First-principles data

When an O atom (bonded to 3 Ga; to 2 Ga and 1 Zn without the defect; 1.52 Å from the defect) at an O vacancy holding one H (charge +1; as H on metal; the missing O was bonded to 3 Ga; nearest metals Ga at 1.6 Å, Ga at 2.1 Å, Ga at 2.7 Å, Ga at 2.8 Å and In at 3.3 Å) in amorphous InGaZnO4 cooled from the melt at 3 K/ps is calculated with LAK on r²SCAN geometries (remark: such values missed their lab check; a learned potential made the glass; includes a lasting rearrangement of the glass), the quadrupole coupling C_Q of ¹⁷O is 4.97 MHz.